Within rev-vdW-DF2//r2SCAN+rVV10, the reaction Al* + 3 F* + DME(g) → Al vacancy + AlF3(DME)(g) (DME = 1,2-dimethoxyethane) at a top Al atom (originally bonded to 3 O and 3 F) on fluorinated α-Al₂O₃ (0001) surface with an F coverage of 15.3 nm⁻² (1.37 nm^2 surface supercell) (remark: not checked against measurements) is found to have a net reaction energy per atom removed of 2.52 eV.
Within r2SCAN+rVV10, the reaction Zn* + 2 HCl(g) + en(g) → Zn vacancy holding 2 H + ZnCl2(en)(g) (en = ethylenediamine) at a top Zn atom (originally bonded to 3 O) on bare wz-ZnO(101̄0) (1.34 nm^2 surface supercell) (remark: not checked against measurements) is found to have a net reaction energy per atom removed of -2.92 eV.
Within rev-vdW-DF2//r2SCAN+rVV10, the etch reaction HfF4(s) + HI(g) → HfF3I(g) + HF(g) of HfF₄(s) in C2/c (remark: only r2SCAN+rVV10 has a lab check's verdict) is found to have a net reaction energy per atom removed of 2.34 eV.
The reaction Hf* + 4 Cl* + NH3(g) → Hf vacancy + HfCl4(NH3)(g) at a top Hf atom (originally bonded to 4 O and 3 Cl) on Cl-covered monoclinic HfO₂(1̄11), 9.2 Cl atoms/nm² (1.31 nm^2 surface supercell) was studied in r2SCAN+rVV10 (remark: not checked against measurements; includes the strain of a crowded layer; may include a rearrangement of the surface), where its net reaction energy per atom removed equals 0.44 eV.
Within ωB97M-V//r2SCAN+rVV10, the reaction Zn* + 2 F* + HCl(g) → ZnFCl(g) + HF(g) at the added Zn atom (originally bonded to 5 F) on ZnF₂(110) + 1 ZnF₂ unit (1.65 nm^2 surface supercell) (remark: r2SCAN+rVV10 missed its lab check on which materials etch) is found to have a net reaction energy per atom removed of 1.72 eV.
The reaction Ni* + 2 Cl* + 2 PEt3(g) → Ni vacancy + NiCl2(PEt3)2(g) at a top Ni atom (originally bonded to 5 Cl) on NiCl₂ (101̄4) (1.44 nm^2 surface supercell) was studied in RPBE//r2SCAN+rVV10 (remark: not checked against measurements; another spin state is close in energy), where its net reaction energy per atom removed equals -0.92 eV.
Within r2SCAN+rVV10, the reaction Al* + 3 F* + 2 CH4(g) → Al vacancy + AlF(CH3)2(g) + 2 HF(g) at a top Al atom (originally bonded to 5 F) on five-coordinate site of α-AlF₃(011̄2) (1.92 nm^2 surface supercell) (remark: this method missed its lab check on which materials etch) is found to have a net reaction energy per atom removed of 9.50 eV.
Within HSE06-D3(BJ)//r2SCAN+rVV10, the etch reaction SnF4(s) + 2 CH4(g) → SnF2(CH3)2(g) + 2 HF(g) of SnF₄(s) in I4/mmm (remark: only r2SCAN+rVV10 has a lab check's verdict) is found to have a net reaction energy per atom removed of 2.52 eV.
The reaction La* + 3 F* + 3 Zn(C2H5)2(g) → La vacancy + La(C2H5)3(g) + 3 ZnF(C2H5)(g) at a top La atom (originally bonded to 9 F) on LaF3(0001) (1.33 nm² cell) was studied in rev-vdW-DF2//r2SCAN+rVV10 (remark: r2SCAN+rVV10 missed its lab check on which materials etch), where its net reaction energy per atom removed equals 9.78 eV.
The reaction Hf* + 4 F* + 4 HCl(g) → Hf vacancy + HfCl4(g) + 4 HF(g) at a top Hf atom (originally bonded to 6 F) on HfF₄ (100) (1.52 nm^2 surface supercell) was studied in rev-vdW-DF2//r2SCAN+rVV10 (remark: r2SCAN+rVV10 missed its lab check on which materials etch), where its net reaction energy per atom removed equals 3.53 eV.
The reaction Hf* + 4 F* + 2 C2H6(g) → Hf vacancy + HfF2(C2H5)2(g) + 2 HF(g) at a top Hf atom (originally bonded to already come out onto the surface, 6.3 Å from its site, and has 6 F) on m-HfO₂(1̄11) fluorinated to 18.3 F per nm² (for a reconstructed variant of the surface, lateral cell area 1.31 nm²) was studied in rev-vdW-DF2//r2SCAN+rVV10 (remark: r2SCAN+rVV10 missed its lab check on which materials etch; the surface has many rebuilt forms, and lower ones may exist; the surface is metastable, as it has a lower form), where its net reaction energy per atom removed equals 6.96 eV.
The etch reaction TiO2(s) + 4 CH3COOH(g) → Ti(CH3COO)4(g) + 2 H2O(g) of bulk TiO2 in P42/mnm was studied in RPBE//r2SCAN+rVV10 (remark: only r2SCAN+rVV10 has a lab check's verdict), where its net reaction energy per atom removed equals 0.29 eV.
Within HSE06-D3(BJ)//r2SCAN+rVV10, the reaction Zr* + 4 F* + 4 HCl(g) → Zr vacancy + ZrCl4(g) + 4 HF(g) at a top Zr atom (originally bonded to 6 F) on amorphous ZrF₄ model (1.39 nm^2 surface supercell) (remark: r2SCAN+rVV10 missed its lab check on which materials etch; one site of one small amorphous model) is found to have a net reaction energy per atom removed of 3.29 eV.
The etch reaction 1/2 Ga2O3(s) + 3 HCOOH(g) → Ga(HCOO)3(g) + 1.5 H2O(g) of Ga₂O₃(s) in C2/m was studied in ωB97M-V//r2SCAN+rVV10 (remark: only r2SCAN+rVV10 has a lab check's verdict), where its net reaction energy per atom removed equals 0.59 eV.
The etch reaction 1/2 In2O3(s) + 3 HCl(g) + NMe3(g) → InCl3(NMe3)(g) + 1.5 H2O(g) of In₂O₃(s) in Ia-3 was studied in rev-vdW-DF2//r2SCAN+rVV10 (remark: only r2SCAN+rVV10 has a lab check's verdict; the last uptake includes an O atom's return to its site), where its net reaction energy per atom removed equals -1.79 eV.
The etch reaction Co(s) + 4 PF3(g) → Co(PF3)4(g) of Co(s) in P63/mmc was studied in r2SCAN+rVV10 (remark: a structure isn't fully relaxed), where its net reaction energy per atom removed equals -1.90 eV.